Zn substituting for Li (next to 4 Li and 4 Ni) in Li2NiIn [F-43m] (1 in 16) was studied in DFT-PBEsol, where its D(E) averaged from about 0.4 eV below to about 0.4 eV above EF equals 0.450 states/eV per atom.
The (10-10) surface of Ti6In2N [P-3m1] (20.4 Å film) was studied in DFT (LDA), where its D(E) averaged from about 0.2 eV below to about 0.2 eV above EF equals 1.379 states/eV per atom.
tantalum osmium antimonide (TaOsSb) [F-43m] was studied in DFT-PBEsol, where its second-order elastic constant C44 equals 82.61 GPa, its isotropic Poisson ratio (VRH) equals 0.329, its polycrystalline P-wave velocity equals 4.727 km s⁻¹, its transverse wave speed cT in a polycrystalline solid equals 2.389 km s⁻¹ and its ΘD (elastic) equals 296.1 K.
Al substituting for Ga (site 3 of 4) in Ga4TeSe3 [Pmn21] (1 in 16) was studied in r2SCAN+rVV10 (remark: doubtful: it includes the strain energy of another functional's geometry), where its energy of substitution equals -0.4 eV.
The (010) facet of BiLaO2Se [P21/m] (8.1 Å film) was studied in DFT-HSE06, where its surface energy γ equals 0.5 J/m2.
Within DFT-r2SCAN, a neutral vacancy on the Al sublattice (next to 10 Al) in YRuAl11 intermetallic [P-1] (26-atom cell, from the pure elements) is found to have an E_form of -0.1 eV.
Within PBEsol+DMFT, a Pt-on-Mn substitution in strontium manganese nitride (Sr3MnN3) [Cmcm] (1 in 4) is found to have a highest long-lived on-site d-electron moment in the paramagnetic (PM) phase of 1.934 Bohr magnetons and a largest instantaneous d-shell moment m_inst of 2.389 Bohr magnetons.
Within DFT (LDA), TaCo8 intermetallic [I4/mmm] is found to have a net magnetic moment μ of 1.1 μ_B/atom.